Simulation summary

compound, symmetry, functional, electronic permittivity by r2SCAN
HfTl4S4, P-1, DFT (r2SCAN), 8.90
ZnMgO2, Pmmn, DFT (r2SCAN), 3.76
Cu3GaAl10O18, C2/m, DFT (r2SCAN), 3.83
GeOsS, P212121, DFT (r2SCAN), 16.59
Ag2BaSiSe2S2, C2, DFT (r2SCAN), 5.99
Cd3MgY8Se16, P-4m2, DFT (r2SCAN), 6.17
hafnium molybdate, P-3m1, DFT (r2SCAN), 3.75
W2MgCaN4, P-3m1, DFT (r2SCAN), 11.01